Simulation summary

crystal  symmetry  method  result  expt.
6H-SiC  P63mc  PBE+D3(BJ)  calculated band gap 2.01 eV  band gap = 3.0 eV (6H, 298 K)
TiCrSb  P-62m, no. 189  GGA-PBE  density 6.936 g/cm³; mean distance to the nearest neighbour 2.683 Å; lattice constant a 6.793 Å; lattice constant c 3.983 Å; mean distance from the Sb site to its first shell of neighbours 2.727 Å  -